- rock-salt scandium monosulphide, boron-on-sulfur substitution, 1 of 16 replaced: HSE06 (remark: doubtful) substitution energy 1.8 eV
- Ge2N8SiZr3 (space group Imm2), neutral native silicon interstitial, 28-site supercell, all Δμ = 0 relative to the elemental phases: LDA (remark: doubtful: it includes the strain energy of another functional's geometry) formation enthalpy -1.7 eV
- Al2AsSb (space group Cm), neutral aluminum-site vacancy (next to 1 Al, 2 As and 4 Sb), 32-site supercell, all Δμ = 0 relative to the elemental phases: PET-MAD-S 1.6 (machine-learned potential) formation enthalpy 0.4 eV
- Hf2PdSi2 (space group Immm), aluminum-on-silicon substitution, 1 of 16 replaced: BEEF-vdW N(E) within ~0.4 eV of EF 0.568 states/eV per atom
- Al4AuSc5(101) (space group P4/mmm), t_film = 9.9 Å: PET-OMAD-S (machine-learned potential) E_surf 1.6 J/m2
- Ga2MgRh4Zn (space group P4/mmm): PBEsol V/N 13 Å³/atom
- AlHf4N2Zn(11-20) (space group P-6m2), t_film = 4.8 Å: PBEsol E_surf 2.2 J/m2
- MoIr, (110) film, about 10 Å thick ({100} on the underlying cubic axes), with Cu for the outermost Ir: PBEsol workfunction 4.2 eV
- BiRhSr (space group P2_1/m): r2SCAN shortest nearest-neighbor distance 2.692 Å
- cubic perovskite barium zirconium oxide, phosphorus-on-oxygen substitution, dopant: P, 8.33%: LDA total spin magnetic moment of the cell 1 Bohr magnetons, maximum site-projected spin moment 0.528 Bohr magnetons
- PSYZn (space group R-3m), 2D slab, N = 2 layers: r²SCAN+D3(BJ) conduction-band effective mass 0.30 m0
- BaGeN4SnSr (space group I-4): r2SCAN stiffness matrix element C33 96.07 GPa, stiffness matrix element C44 53.57 GPa, mixing energy relative to BaSrSn2N4 and BaSrGe2N4 in the I-4 structure 17.75 meV atom⁻¹, ν (Hill average) 0.318, polycrystalline longitudinal elastic wave velocity vl 5.147 km/s, transverse sound velocity vt of the polycrystalline aggregate 2.659 km/s
- Br6GeRbSb (space group P312), neutral interstitial lithium atom, 27-site supercell, all Δμ = 0 relative to the elemental phases: PBEsol (remark: doubtful: the cell's symmetry or starting geometry may have kept it from a lower structure) formation enthalpy -0.6 eV
- Al5SrZn2 (space group Immm): r2SCAN N(E) within ~0.2 eV of EF 0.228 states/eV per atom
- orthorhombic SnTi3(010), t_film = 10.4 Å: r2SCAN N(E) within ~0.2 eV of EF 1.304 states/eV per atom
- CaLa9Y2 (space group P4/mmm), neutral lanthanum-site vacancy (site 4 of 4), 24-site supercell, all Δμ = 0 relative to the elemental phases: r2SCAN formation enthalpy 1.4 eV